Simulation summary

At the scalar-relativistic ωB97M-V level, a two-atom system of uncharged Ti and Ru in free space (lowest electronic state found, head-on collision, vs. center-of-mass energy) (remark: not checked against measurements) shows a classical turning point at 1000 eV of 0.587 Å and a classical turning point at 3000 eV of 0.4044 Å.
According to scalar-relativistic ωB97M-V, a two-atom system of uncharged In and Hg in free space (lowest electronic state found, head-on collision, vs. center-of-mass energy) (remark: not checked against measurements) has a classical turning point at 1000 eV of 0.764 Å and a classical turning point at 3000 eV of 0.562 Å.
At the scalar-relativistic CCSD(T) level, a two-atom system of uncharged V and Ag in free space (lowest electronic state found, head-on collision, vs. center-of-mass energy) (remark: not checked against measurements; less sure, as one determinant describes the pair poorly) shows a classical turning point at 1 eV of 1.953 Å and a classical turning point at 3 eV of 1.814 Å.
According to scalar-relativistic r2SCAN, a two-atom system of uncharged Na and V in free space (lowest electronic state found, head-on collision, vs. center-of-mass energy) (remark: not checked against measurements) has a classical turning point at 1000 eV of 0.4111 Å and a classical turning point at 3000 eV of 0.2577 Å.
According to scalar-relativistic r2SCAN, the isolated neutral Mg–Mg diatomic system (lowest electronic state found, head-on collision, vs. center-of-mass energy) (remark: not checked against measurements) has a classical turning point at 1 eV of 2.399 Å, a classical turning point at 3 eV of 2.007 Å, a classical turning point at 10 eV of 1.479 Å, a classical turning point at 30 eV of 1.080 Å, a classical turning point at 100 eV of 0.796 Å and a classical turning point at 300 eV of 0.572 Å.
According to scalar-relativistic Hartree-Fock, a two-atom system of uncharged Na and Mn in free space (lowest electronic state found, head-on collision, vs. center-of-mass energy) (remark: not checked against measurements) has a classical turning point at 1000 eV of 0.4141 Å and a classical turning point at 3000 eV of 0.2657 Å.
According to scalar-relativistic MP2, an isolated pair of neutral N and Al atoms (lowest electronic state found, head-on collision, by centre-of-mass energy) (remark: not checked against measurements) has a classical turning point at 1000 eV of 0.2974 Å and a classical turning point at 3000 eV of 0.1675 Å.
At the scalar-relativistic r2SCAN level, a two-atom system of uncharged Mg and Pd in free space (lowest electronic state found, head-on collision, vs. center-of-mass energy) (remark: not checked against measurements) shows a classical turning point at 1 eV of 1.750 Å, a classical turning point at 3 eV of 1.646 Å, a classical turning point at 10 eV of 1.456 Å, a classical turning point at 30 eV of 1.239 Å, a classical turning point at 100 eV of 0.984 Å and a classical turning point at 300 eV of 0.740 Å.
At the scalar-relativistic ωB97M-V level, a two-atom system of uncharged As and Pt in free space (lowest electronic state found, head-on collision, vs. center-of-mass energy) (remark: not checked against measurements; lacks spin-orbit coupling, which matters here) shows a classical turning point at 1 eV of 1.751 Å, a classical turning point at 3 eV of 1.692 Å, a classical turning point at 10 eV of 1.564 Å, a classical turning point at 30 eV of 1.385 Å and a classical turning point at 100 eV of 1.149 Å.
At the scalar-relativistic r2SCAN level, an isolated pair of neutral Nb and Ru atoms (lowest electronic state found, head-on collision, by centre-of-mass energy) (remark: not checked against measurements) shows a classical turning point at 1000 eV of 0.675 Å and a classical turning point at 3000 eV of 0.4782 Å.
According to scalar-relativistic MP2, a two-atom system of uncharged Mn and Nb in free space (lowest electronic state found, head-on collision, vs. center-of-mass energy) (remark: not checked against measurements) has a classical turning point at 100 eV of 0.981 Å, a classical turning point at 300 eV of 0.792 Å, a classical turning point at 1000 eV of 0.590 Å and a classical turning point at 3000 eV of 0.409 Å.
At the scalar-relativistic ωB97M-V level, an isolated pair of neutral N and Cu atoms (lowest electronic state found, head-on collision, by centre-of-mass energy) (remark: not checked against measurements) shows a classical turning point at 1000 eV of 0.3701 Å and a classical turning point at 3000 eV of 0.2289 Å.
At the scalar-relativistic LDA level, a two-atom system of uncharged Tc and I in free space (lowest electronic state found, head-on collision, vs. center-of-mass energy) (remark: not checked against measurements) shows a classical turning point at 1000 eV of 0.710 Å and a classical turning point at 3000 eV of 0.511 Å.
At the scalar-relativistic CCSD(T) level, an isolated pair of neutral Br and Mo atoms (lowest electronic state found, head-on collision, by centre-of-mass energy) (remark: not checked against measurements) shows a classical turning point at 1 eV of 1.875 Å, a classical turning point at 3 eV of 1.800 Å, a classical turning point at 10 eV of 1.636 Å, a classical turning point at 30 eV of 1.415 Å, a classical turning point at 100 eV of 1.140 Å and a classical turning point at 300 eV of 0.886 Å.
At the scalar-relativistic PBE0 level, a two-atom system of uncharged Cu and Zr in free space (lowest electronic state found, head-on collision, vs. center-of-mass energy) (remark: not checked against measurements) shows a classical turning point at 1000 eV of 0.603 Å and a classical turning point at 3000 eV of 0.4228 Å.
According to scalar-relativistic PBE0, a two-atom system of uncharged Nb and W in free space (lowest electronic state found, head-on collision, vs. center-of-mass energy) (remark: not checked against measurements) has a classical turning point at 300 eV of 0.935 Å, a classical turning point at 1000 eV of 0.706 Å and a classical turning point at 3000 eV of 0.520 Å.